Simulation summary

1. rhombohedral ordered In0.8Ga0.2As0.2Sb0.8 (No. 160): PBEsol electronic density of states near the Fermi level (within about 0.2 eV) 0.044 states/eV per atom, GH 22.56 GPa, isotropic Young's modulus in the Voigt–Reuss–Hill (VRH) scheme 58.20 GPa, elastic constant C11 79.34 GPa, elastic constant C12 31.04 GPa, elastic constant C13 26.74 GPa
2. tetragonal Hf2ZrC3 (No. 139): r2SCAN+SOC electronic density of states near the Fermi level (within about 0.2 eV) 0.120 states/eV per atom
3. hexagonal TiPdIn (No. 194): HSE12 electronic density of states near the Fermi level (within about 0.2 eV) 0.450 states/eV per atom
4. TaVTi4Ga2 (I4/mmm): r2SCAN+SOC electronic density of states near the Fermi level (within about 0.2 eV) 0.990 states/eV per atom, maximum local spin moment 1.875 μB, maximum absolute local orbital moment 0.015 μB
5. tetragonal MgHf2Ir3 (No. 123), constrained to the MgNb2Ir3 lattice: PBEsol electronic density of states near the Fermi level (within about 0.2 eV) 0.513 states/eV per atom, directionally averaged bare plasma frequency 6.373 eV, ab-plane unscreened plasma frequency 6.152 eV, intraband plasma energy for polarisation parallel to the c axis 6.794 eV, mean ρ0 × λ over crystal directions 9.209 10⁻¹⁶ Ω m², ab-plane ρ × λ 9.494 10⁻¹⁶ Ω m²
6. AuCu2SbS4 (I-42m): PBEsol+D3(BJ) electronic density of states near the Fermi level (within about 0.2 eV) 0.150 states/eV per atom
7. orthorhombic Au3Cu2 (No. 71): PBEsol electronic density of states near the Fermi level (within about 0.2 eV) 0.279 states/eV per atom
8. fluorite-type CoSi2, uniaxial [111] strain of -1%: r2SCAN-L electronic density of states near the Fermi level (within about 0.2 eV) 0.344 states/eV per atom, average vF 7.394 10⁵ m/s, strain energy Es 1.120 meV per atom, axial stress under uniaxial loading (tensile positive) -2.632 GPa
9. trigonal ordered SnS0.5Se0.5Te (No. 156): optB88-vdW electronic density of states near the Fermi level (within about 0.2 eV) 0.330 states/eV per atom, GH 10.67 GPa, isotropic Young's modulus in the Voigt–Reuss–Hill (VRH) scheme 28.55 GPa, elastic constant C11 67.70 GPa, elastic constant C12 23.04 GPa, elastic constant C13 24.37 GPa
10. LaScNi2Al2 (P-3m1): WC electronic density of states near the Fermi level (within about 0.2 eV) 0.894 states/eV per atom
11. tetragonal Nb2PtPd (No. 123): r2SCAN electronic density of states near the Fermi level (within about 0.2 eV) 0.674 states/eV per atom, directionally averaged bare plasma frequency 6.559 eV, ab-plane unscreened plasma frequency 6.570 eV, intraband plasma energy for polarisation parallel to the c axis 6.537 eV, mean ρ0 × λ over crystal directions 7.981 10⁻¹⁶ Ω m², ab-plane ρ × λ 7.852 10⁻¹⁶ Ω m²
12. orthorhombic Zr2CoIr3In2 (No. 21), +3% (010) biaxial strain, out-of-plane dimension fixed: HSEsol electronic density of states near the Fermi level (within about 0.2 eV) 0.210 states/eV per atom, strain energy Es 39.53 meV per atom, ⟨σ∥⟩ (tension positive) 12.18 GPa
13. tetragonal V2CuSi (No. 123): PBEsol electronic density of states near the Fermi level (within about 0.2 eV) 0.563 states/eV per atom, GH 50.96 GPa, isotropic Young's modulus in the Voigt–Reuss–Hill (VRH) scheme 140.9 GPa, elastic constant C11 219.7 GPa, elastic constant C12 218.6 GPa, elastic constant C13 148.6 GPa
14. trigonal VNb3CN3 (No. 156): PBEsol electronic density of states near the Fermi level (within about 0.2 eV) 0.416 states/eV per atom, GH 197.9 GPa, isotropic Young's modulus in the Voigt–Reuss–Hill (VRH) scheme 493.1 GPa, elastic constant C11 560.4 GPa, elastic constant C12 219.0 GPa, elastic constant C13 139.7 GPa
15. Sc3HfSn2N2 (P3m1): HSE12 electronic density of states near the Fermi level (within about 0.2 eV) 0.270 states/eV per atom
16. orthorhombic ordered BaHf0.5Ti0.5RhSb2 (No. 21): r2SCAN electronic density of states near the Fermi level (within about 0.2 eV) 0.459 states/eV per atom
17. tetragonal Ni2AuCd (No. 123): HSEsol+SOC electronic density of states near the Fermi level (within about 0.2 eV) 0.334 states/eV per atom, average vF 6.386 10⁵ m/s
18. tetragonal LaC2 (I4/mmm): PBEsol electronic density of states near the Fermi level (within about 0.2 eV) 0.330 states/eV per atom, average vF 7.379 10⁵ m/s
19. MgSrCu2 (P63/mmc), on the lattice of MgLaCu2: optB88-vdW electronic density of states near the Fermi level (within about 0.2 eV) 0.448 states/eV per atom
20. MgNdCo2P2 (P-3m1): HSE06 electronic density of states near the Fermi level (within about 0.2 eV) 0.336 states/eV per atom, spin polarisation in the vicinity of the Fermi level -6.57 %, maximum local spin moment 2.891 μB
21. tetragonal LuCo2Ge2 (No. 139), uniaxial [001] strain of -3%: MS-B86bl electronic density of states near the Fermi level (within about 0.2 eV) 0.544 states/eV per atom
22. CuAu2 (C2/m): r2SCAN+SOC electronic density of states near the Fermi level (within about 0.2 eV) 0.276 states/eV per atom
23. hexagonal Ti6HfAl (No. 187): HSE06 electronic density of states near the Fermi level (within about 0.2 eV) 0.569 states/eV per atom
24. monoclinic Al2BiSbTe4 (No. 10): LDA electronic density of states near the Fermi level (within about 0.2 eV) 0.469 states/eV per atom
25. trigonal ordered SnSSe0.5Te0.5 (No. 156), uniaxial [1-100] strain of -1%: HSE06+D3(BJ) electronic density of states near the Fermi level (within about 0.2 eV) 0.129 states/eV per atom, strain energy Es 0.604 meV per atom, axial stress under uniaxial loading (tensile positive) -0.707 GPa
26. hexagonal HfNiP (No. 194): HSE06 electronic density of states near the Fermi level (within about 0.2 eV) 0.390 states/eV per atom
27. tetragonal Fe4Al3 (No. 139): r2SCAN+SOC electronic density of states near the Fermi level (within about 0.2 eV) 0.445 states/eV per atom, maximum local spin moment 2.603 μB, maximum absolute local orbital moment 0.049 μB
28. tetragonal Cu3AsTe4 (No. 121), uniaxially strained by +2% along [100], zero transverse strain: r2SCAN electronic density of states near the Fermi level (within about 0.2 eV) 0.345 states/eV per atom, strain energy Es 2.587 meV per atom, axial stress under uniaxial loading (tensile positive) 1.505 GPa
29. orthorhombic CsCoS2 (No. 71), uniaxial [001] strain of -1.2%: r2SCAN electronic density of states near the Fermi level (within about 0.2 eV) 0.412 states/eV per atom, spin polarisation in the vicinity of the Fermi level 56.20 %, maximum local spin moment 2.522 μB, strain energy Es 0.260 meV per atom, axial stress under uniaxial loading (tensile positive) -0.235 GPa
30. trigonal InGa2N2As (No. 156), under an applied pressure of 15 GPa: PBEsol electronic density of states near the Fermi level (within about 0.2 eV) 0.093 states/eV per atom
31. RuO2 (P42/mnm), +1.12% shear strain between [100] and [001]: rMS-RPBEl electronic density of states near the Fermi level (within about 0.2 eV) 0.505 states/eV per atom, strain energy Es 0.496 meV per atom, shear stress 1.328 GPa
32. rhombohedral Zr3BN (No. 155), constrained to the Zr3CN lattice: PBEsol electronic density of states near the Fermi level (within about 0.2 eV) 0.524 states/eV per atom